{"compound": "free-standing (110) slab of monoclinic (P21/c) Hf0.5Zr0.5O2 with 8 cation layers", "system": "Hf planes alternating with Zr planes, each surface with 1 excess O bound as peroxo species per 38 Å² cell", "method": "r2SCAN+rVV10", "remark": "not checked against measurements", "mean metal–ligand bond distance ⟨d⟩ in metal layer 7 numbered from the termination with the higher vacuum level [angstrom]": 2.146, "mean metal–ligand bond distance ⟨d⟩ in metal layer 8 numbered from the termination with the higher vacuum level [angstrom]": 2.097}